First-principles data

With r²SCAN, we obtain for SnInMn4C2 (space group P-6m2) a slope of ln(magnetic moment) vs. ln(volume) of 0.92 and a B of 110 GPa.